Computed values

FeInHf2O6 in P-1, #2 by r2SCAN+U -> net magnetic moment 0.00 μB/atom